Computed values

tetragonal ReCs₃O₄ (space group No. 121) by r²SCAN -> hole mass (harmonic mean over directions) 3.176 m_e
trigonal AgPt₂S₃ (space group No. 164) by r²SCAN -> hole mass (harmonic mean over directions) 0.628 m_e, shear modulus (Hill average) 23.97 GPa, Young's modulus (Hill average) 64.57 GPa, elastic constant C11 144.5 GPa, elastic constant C12 58.56 GPa, elastic constant C13 47.25 GPa
monoclinic Al₂Ga₂NP₃ (space group No. 8) by r²SCAN+SOC -> hole mass (harmonic mean over directions) 0.288 m_e
triclinic AgLiK₂Rb₂As₂ (space group No. 2) by GGA-PBEsol (remark: doubtful) -> hole mass (harmonic mean over directions) 3.554 m_e
cubic PtAl₂In₆O₈ (space group No. 225) by HISS+SOC (remark: doubtful) -> hole mass (harmonic mean over directions) 1.556 m_e
4H-AgI, ultrathin sheet, N = 2 layers by rVV10 -> hole mass (harmonic mean over directions) 0.501 m_e
monoclinic Mo₂SSe₂Te (space group No. 8), ultrathin sheet, 1L by rVV10 (remark: doubtful) -> hole mass (harmonic mean over directions) 0.789 m_e
monoclinic CdN₆ (space group No. 5) by r²SCAN -> hole mass (harmonic mean over directions) 2.270 m_e
monoclinic ZnAgPS₂O₂ (space group No. 5) by GGA-PBEsol -> hole mass (harmonic mean over directions) 0.941 m_e, shear modulus (Hill average) 16.54 GPa, Young's modulus (Hill average) 44.14 GPa, highest zone-centre vibration of the computed cell 1003 cm⁻¹, energy of mixing from AgZnPO4 and AgZnPS4 in the I-4 structure 10.12 meV/atom, Poisson's ratio (Hill average) 0.334
beta-V2O5 (space group P21/m) by MS1 -> hole mass (harmonic mean over directions) 2.881 m_e
rhombohedral WMoTl₂BaO₈ (space group No. 160) by r²SCAN -> hole mass (harmonic mean over directions) 1.172 m_e
monoclinic Sr₂SiO₄ (space group No. 11) by GGA-PBEsol (remark: doubtful) -> hole mass (harmonic mean over directions) 3.103 m_e
rhombohedral Te₂As₂S (space group No. 166) by HSE12s (remark: doubtful) -> hole mass (harmonic mean over directions) 0.294 m_e
monoclinic Sn₃HfO₈ (space group No. 3) by r²SCAN -> hole mass (harmonic mean over directions) 2.413 m_e, energy of mixing from SnO2 and HfO2 in the Pbcn structure 9.360 meV/atom
monoclinic Zr₂Hf₂S₇Se (space group No. 8) by rev-vdW-DF2 -> hole mass (harmonic mean over directions) 0.433 m_e
triclinic PtPd₃K₄Rb₂Cs₂Te₈ (space group No. 1) by r²SCAN -> hole mass (harmonic mean over directions) 0.677 m_e, energy of mixing from CsRbK2Pt2Te4 and CsRbK2Pd2Te4 in the C2 structure 0.903 meV/atom
HfS2 (space group C2/m) by GLLB-SC -> hole mass (harmonic mean over directions) 0.898 m_e
monoclinic Cd₃SSeTe (space group No. 9) by r²SCAN+D4 -> hole mass (harmonic mean over directions) 0.319 m_e
monoclinic ZnCdMg₂Te₄ (space group No. 8) by HSEsol -> hole mass (harmonic mean over directions) 0.385 m_e
Zn3S2Te (space group Imm2) by GGA-PBEsol -> hole mass (harmonic mean over directions) 0.484 m_e, shear modulus (Hill average) 30.44 GPa, Young's modulus (Hill average) 79.28 GPa, Poisson's ratio (Hill average) 0.302, longitudinal speed of sound in a polycrystal 4.672 km/s
monoclinic ScClI₂ (space group No. 12) by BEEF-vdW -> hole mass (harmonic mean over directions) 0.856 m_e
orthorhombic ScIn₅N₆ (space group No. 25) by r²SCAN -> hole mass (harmonic mean over directions) 0.262 m_e
Ga5P4As (space group I-4m2) by AM05 -> hole mass (harmonic mean over directions) 0.186 m_e
monoclinic HfZn₂O₄ (space group No. 12) by r²SCAN -> hole mass (harmonic mean over directions) 1.362 m_e
monoclinic Sr₂SbAsO₆ (space group No. 12) by HSE (remark: doubtful) -> hole mass (harmonic mean over directions) 0.689 m_e
Au4In4Te7Se (space group Cm) by r²SCAN -> hole mass (harmonic mean over directions) 0.416 m_e, energy of mixing from AuInTe2 and AuInSe2 in the I-42m structure 3.369 meV/atom
tetragonal AgK₂Br₅ (space group No. 107) by HSE -> hole mass (harmonic mean over directions) 0.320 m_e
monoclinic Zn₈Hg₂S₂Te₅Se₃ (space group No. 5) by r²SCAN -> hole mass (harmonic mean over directions) 0.241 m_e, median energy of the optical transitions 4.889 eV, energy of mixing from HgZn4SSe4 and HgZn4STe4 in the I-4m2 structure 12.61 meV/atom
orthorhombic Li₄TeSeO₈ (space group No. 17) by DFT-LDA (remark: doubtful) -> hole mass (harmonic mean over directions) 3.449 m_e
monoclinic MgPbAsO₄F (space group No. 15) by HSE -> hole mass (harmonic mean over directions) 1.867 m_e
orthorhombic SnPbTe₂ (space group No. 38), ultrathin sheet, N = 2 layers by rev-vdW-DF2 -> hole mass (harmonic mean over directions) 0.113 m_e
Ba2Sr2N2FBr (space group P2/m) by r²SCAN (remark: doubtful) -> hole mass (harmonic mean over directions) 2.310 m_e